Computed values

DFT-r2SCAN run on rhombohedral NaNCO (No. 148), on the lattice of AgNCO finished: average nearest-neighbor distance ⟨dNN⟩ = 1.476 Å
DFT-r2SCAN run on NbRh3 (Pm-3m), +3% biaxial strain in the (110) plane, other dimensions held finished: average nearest-neighbor distance ⟨dNN⟩ = 2.734 Å, shortest center-to-vertex distance in the Rh coordination polyhedron = 2.734 Å, maximum distance from Rh to its first-shell neighbors = 2.816 Å
DFT-r2SCAN run on rhombohedral La4Ti3O12 (No. 148), +2.25% biaxial strain in the (0001) plane, other dimensions held finished: average nearest-neighbor distance ⟨dNN⟩ = 2.040 Å, shortest center-to-vertex distance in the La coordination polyhedron = 2.446 Å, maximum distance from La to its first-shell neighbors = 2.842 Å
DFT-r2SCAN run on orthorhombic B2NP (No. 31), -2.25% uniaxial strain along [010], other dimensions held finished: average nearest-neighbor distance ⟨dNN⟩ = 1.666 Å, shortest center-to-vertex distance in the N coordination polyhedron = 1.561 Å, maximum distance from N to its first-shell neighbors = 1.715 Å